Calculated properties

CH-covered Mo(111), 1.2 nm² cell by optB88-vdW//rev-vdW-DF2 (remark: the surface itself rearranges) → average formation energy per adsorbate at a coverage of 13.3 nm⁻², relative to gas-phase CH4 and H2 1.23 eV
monoclinic HfO2 (P21/c, no. 14), Ru dopant on a Hf site by DD-RSH-CAM (remark: the carriers may be the host's own; a charge may not be stable; a further charge may be stable) → maximum stable charge state 3 e
rutile TiO2 codoped with 1 Y_Ti and 1 Sb_Ti per 8 f.u., lowest arrangement found, stress-free, space group C2/m by DD-PBE0 on r2SCAN+rVV10 geometries (remark: not checked against measurements) → calculated band gap Eg 3.6 eV
amorphous InGaZnO4, O atom (bonded to 2 In and 2 Zn; 3.32 Å from the defect) at an O vacancy (charge 0; the missing O was bonded to 2 In and 1 Zn; nearest metals Zn at 1.7 Å, In at 1.8 Å, In at 2.2 Å, Zn at 2.7 Å and Zn at 3.1 Å) by LAK on r2SCAN geometries (remark: such values missed their lab check; a learned potential made the glass; the sign means little, as η is near 1) → C_Q (e²qQ/h) of ¹⁷O 2.64 MHz
bare Si(100) slab with p(2×2) buckled dimer rows, etch step CF4(g) → CF3 (on 1 Si) + F (on 1 Si) (CF4 breaking its C-F bond), 1.18 nm² cell by HSE06-D3(BJ)//r2SCAN+rVV10 (remark: not checked against measurements; a lower path may exist) → Ea from the adsorbed state 1.48 eV, relative energy of the transition state, with the separated reactants as zero 1.32 eV, reverse reaction barrier 4.11 eV, effective activation energy Ea,eff (largest uphill climb from any state to a later one) 1.48 eV
Sb_S in free-standing monolayer 2H-WS2 by r2SCAN+rVV10 → preferred charge state when the Fermi level lies at the middle of the band gap -1 e
freestanding (101)-oriented tetragonal Hf0.5Zr0.5O2 (P42/nmc) thin film with a thickness of 2 cation layers, indexed on a 3.6 × 3.6 × 5.2 Å cell, Hf and Zr in alternate planes, with 4 H2O taken up on each face per 45 Å² cell by LDA on r2SCAN+rVV10 geometries (remark: not checked against measurements) → energy measured from the monoclinic (P21/c) bulk and a reservoir of free H2O at 0 K -388.6 meV per cation, total energy of the corresponding bulk phase relative to the bulk m-phase (P21/c) 84.7 meV per cation
YB12 (Fm-3m, no. 225), r2SCAN structure by r2SCAN + spin-orbit coupling → ρ₀λ product (constant mean free path approximation) 18.6 ×10⁻¹⁶ Ω m²
initially clean W(110) surface with F at a coverage of 3.5 × 10¹⁴ cm⁻², recoil ejection of F from the surface, kick along the outward normal to the F atom, which has 2 F-W bonds to the surface and is outermost, 0.85 nm² cell at 0 K, one trajectory after a recoil of 5.498 eV by r2SCAN molecular dynamics → instantaneous Ek of F in the surface-normal direction at 7.44 fs 4.48 eV, instantaneous Ek of F in the surface-normal direction at 16.12 fs 3.01 eV, instantaneous Ek of F in the surface-normal direction at 24.89 fs 2.07 eV, instantaneous Ek of F in the surface-normal direction at 37.8 fs 1.33 eV, instantaneous Ek of F in the surface-normal direction at 53.1 fs 1.06 eV, instantaneous Ek of F in the surface-normal direction at 67.26 fs 0.91 eV
La3Ir2 (R-3, no. 148), r2SCAN structure by LAK (remark: the structure isn't fully relaxed) → Sharvin conductance per unit area through the (0001) plane 0.235 ×10¹⁵ S/m², Sharvin conductance per unit area through the (10-10) plane 0.266 ×10¹⁵ S/m², Sharvin conductance per unit area through the (11-20) plane 0.263 ×10¹⁵ S/m², Sharvin conductance per unit area through the (10-11) plane 0.261 ×10¹⁵ S/m²
e + V(OH)3 → OH + V(OH)2+ + 2e (dissociative ionization, gas phase) by r2SCAN-D4//ωB97X-D3(BJ) (remark: not checked against measurements) → thermochemical threshold at 0 K 11.74 eV
interstitial O in a non-crystalline In-Ga-Zn mixed oxide (In:Ga:Zn = 1:4:1 by moles of metal), at a site where it rests at charge 0 as a peroxide ion, with O bonded to Ga at 1.84 Å, Zn at 2.04 Å, and O bonded to In at 2.22 Å, Ga at 2.28 Å by DD-PBE0 (remark: a learned potential made the glass; not checked against measurements, and a related check on crystals missed; a single hole may be bound too weakly; one site in one model; includes a lasting rearrangement of the glass; a lower form of another sort isn't counted) → E_CBM - E(0/−) 1.42 eV, E_CBM - E(−/2−) 2.67 eV, E(0/−) - E_VBM 2.48 eV, E(−/2−) - E_VBM 1.24 eV
gas-phase reaction SiHCl3 → SiCl2 + HCl by transition-state theory on r2SCAN-D4//PBE0-D3(BJ) with Lindemann falloff (remark: the same calculation in ωB97M-V missed its lab check on main-group rates) → base-10 logarithm of the reaction rate constant in s⁻¹ at 300 °C in N2 at 100 Pa -10.5
diamond-cubic Ge (Fd-3m, no. 227), substitutional Y impurity, charge +1, Y relaxed off the site, no free-carrier scattering, 1e20 defects/cm³ by HSE06 (partly with r2SCAN force constants) + T-matrix and Boltzmann transport (remark: the same calculation in r2SCAN missed its lab check on dopants that give free carriers; from a small supercell, whose images affect the defect strongly; rough, as an atom is too loosely held to be harmonic) → κ_lat at 300 K with boundary scattering (L = 20 nm) 5.56 W m⁻¹ K⁻¹, κ_lat at 300 K with boundary scattering (L = 100 nm) 9.19 W m⁻¹ K⁻¹, κ_lat at 300 K with boundary scattering (L = 1000 nm) 13.0 W m⁻¹ K⁻¹
Cu (Fm-3m, no. 225), atomic nitrogen adsorbed on the (111) surface, unreconstructed, with the B step (close-packed, with a triangular microfacet), on the vicinal (332) surface with terraces 11.7 Å wide, one N per 7.6 Å of step, with N in the terrace's middle, in an hcp hollow, bonded to 3 Cu of the terrace by GGA-PBEsol (remark: not checked against measurements) → E − E(most stable terrace site) 0.09 eV
hydroxylated monoclinic ZrO2(-111), with 4.5 bridging OH per nm², reaction [C6H6N]* + Ru(EtCp)2 → EtCp* + [C6H6N]Ru(EtCp)* (Ru(EtCp)2 = bis(ethylcyclopentadienyl)ruthenium) at a full inhibitor layer of aniline (bound by aniline + OH* → C6H6N* + H2O; 2.3 per nm²), 1.33 nm² cell by optB88-vdW//r2SCAN+rVV10 (remark: not checked against measurements; from a constrained structure, not a true saddle) → transition-state level, with the zero of energy at the separated reactants 0.73 eV, activation barrier relative to the adsorbed state 1.94 eV